First-principles data

Crystal; Symmetry; System; Functional; Remark; Result
Ca1 Cl2 Hg1; R-3m; -; PBEsol; without LO-TO splitting; highest phonon wavenumber at q = 0 (without LO–TO splitting) 268 cm⁻¹
Fe1 Rh2 Ta1; P4/mmm; using the TaRuRh2 cell parameters; LDA; -; magnetic moment per atom 0.36 μB per atom
Cd1 Hg1 S2; P-4m2; 1/1 superlattice; PET-MAD-S 1.6 (machine-learned potential); -; mean atomic volume 25.8 Å³/atom
Y2ZnGeN4; I-4; -; PBEsol; -; Debye temperature ΘD from the average sound velocity 346.4 K
Be2 Ca1 N2; I4/mcm; -; LAK; -; calculated Eg^dir 3.272 eV
Ba1 Bi1 H1 Mg1; P3m1; -; LDA; -; average electron effective mass 0.26 m_0
niobium trialuminide; Pm-3m; -; AM05; -; mean atomic volume 15.6 Å³/atom
cubic perovskite BaMoO3; Pm-3m; +1% strain along the [001] axis, no transverse cell relaxation; r²SCAN; without LO-TO splitting; highest phonon wavenumber at q = 0 (without LO–TO splitting) 525 cm⁻¹
C4 Mo1 W3; P-6m2; -; r²SCAN; -; "phonon-induced electrical resistivity parallel to the basal plane at room temperature 10.93 uOhm cm; ρph(300 K) along c 14.51 uOhm cm; electron-phonon coupling constant λ 0.164; conduction-electron mean free path at room temperature 23.38 nm"
Sn1 Ta1; I4/mmm; -; PBEsol; -; electron-phonon resistivity at 300 K 39.7 uOhm cm
zinc-blende beryllium monosulfide; F-43m; uniaxial strain ε = +2% along [110]; PET-OMat-S+D3(BJ) (machine-learned potential); -; mean atomic volume 14.1 Å³/atom
Fe2 Pb1 Sn1; Imm2; -; r²SCAN; -; "mean density of states in a window of roughly ±0.4 eV centred on EF 0.532 states/eV per atom; spin polarization around the Fermi energy -21.85 %; max. Γ phonon freq. (computed cell) 242.3 cm⁻¹; maximum spin magnetic moment on a single atom 2.748 μB; E_mix (ref. FeSn and FePb, both P6/mmm) 9.030 meV/atom"
B2 Ba2 Cd1 O6; C2/m; -; BEEF-vdW; -; mean atomic volume 14.3 Å³/atom
Au2 Hg1 S2 Se2 Si1; Fmm2; -; HISS+SOC; -; average electron effective mass 0.12 m_0
Bi1 Mo1 Sb1; I4/mmm; biaxial ε∥ = +1%, (001) plane; N12; -; calculated electronic band gap 0.00 eV
Au1 I1 Li2; Fm-3m; -; HSE06; -; "crystal density 6.318 g/cm³; mean nearest-neighbour (NN) spacing 3.066 Å; unit-cell edge length a 7.081 Å; ⟨d⟩ from the Li site to its 8 NNs 3.066 Å"
Cu3Au-type TaIr3; -; at p = 2 GPa; rMS-RPBEl; -; "mean density of states in a window of roughly ±0.2 eV centred on EF 0.337 states/eV per atom; average vF 6.377 10⁵ m/s"
Ba3 Ca1 Te4; Cmmm; -; PBEsol; -; static dielectric constant ε0 13.8
Ti3IrRh2; P4/mmm; -; r²SCAN; -; mean density of states in a window of roughly ±0.2 eV centred on EF 1.026 states/eV per atom
B1 In3 N3 P1; P3m1; (11-20) in-plane biaxial strain of +2%, no out-of-plane cell relaxation; MACE-MPA-0 (machine-learned potential); -; "strain energy 8.409 meV/atom; half-trace of the in-plane stress tensor (compression negative) 4.186 GPa"
Au1 Ni2 Sr2; Immm; -; PBEsol; -; bulk elastic modulus 66 GPa
Hf1 Ru2 Si2; I4/mmm; -; r2SCAN+rVV10; -; E_form -0.78 eV per atom
As3 Ga2 In4 P3; P3m1; at p = 3 GPa; PBEsol; without LO-TO splitting; highest phonon wavenumber at q = 0 (without LO–TO splitting) 375 cm⁻¹
Cu1 F1 Se1 Sr1; P4/nmm; uniaxial strain ε = +2% along [110]; r²SCAN; -; lowest zone-centre optic mode frequency (negative when imaginary) 35.31 cm⁻¹
Al3 Co1 La3 Si2; P-62m; -; LAK; -; mean density of states in a window of roughly ±0.2 eV centred on EF 0.330 states/eV per atom
Br2 I2 In2 Pb1; C2/m; -; PBEsol; -; mean atomic volume 36.7 Å³/atom
CuIn2AsSe2; I-4m2; -; PBEsol+SOC; -; mean atomic volume 25.4 Å³/atom
Be1 Mg2 Te5 Zn2; R3m; +2.4% strain along the [1-100] axis, no transverse cell relaxation; PBEsol; -; "lowest zone-centre optic mode frequency (negative when imaginary) 26.19 cm⁻¹; mean clamped-ion dielectric constant 7.308; long-wavelength refractive index n∞ averaged over polarisation directions 2.703"
Mg3 O4 Zn1; P4/mmm; uniaxial strain ε = -4.5% along [100]; TM; -; calculated Eg^dir 3.513 eV
D03 Fe3Ge; -; -; r²SCAN; without LO-TO splitting; highest phonon wavenumber at q = 0 (without LO–TO splitting) 282 cm⁻¹
Ag1 Au3 P2 Sb2 Sr4; Imm2; -; HSE12s; -; "mean density of states in a window of roughly ±0.4 eV centred on EF 0.072 states/eV per atom; E_mix (ref. Sr2Ag2PSb and Sr2Au2PSb, both P-6m2) 7.543 meV/atom"
Nb4Pd; Fmmm; -; LDA; -; mean density of states in a window of roughly ±0.2 eV centred on EF 1.039 states/eV per atom